GGA-PBEsol run on Y2TeS (P63/mmc) finished: lowest ω_opt(Γ) (< 0 if imaginary) = 78.13 1/cm
vdW-DF2 run on MgZrO3 (No. 99) (remark: doubtful) finished: hole effective mass (harmonic mean over directions) = 1.843 m0
SevenNet-l3i5 (machine-learned potential) run on MnAu4Mg3 (No. 139) finished: cell volume per atom = 18 Å³/atom
GGA-PBEsol run on rocksalt ErP (remark: not the ground state) finished: N(E) within ~0.2 eV of EF = 3.733 states/eV per atom, avg. Fermi velocity vF = 0.657 10⁵ m/s, near-EF spin polarization = -91.57 %, highest spin magnetic moment among all atomic sites = 2.673 Bohr magnetons [measured: ordered moment = 5.7 μB (for Er)]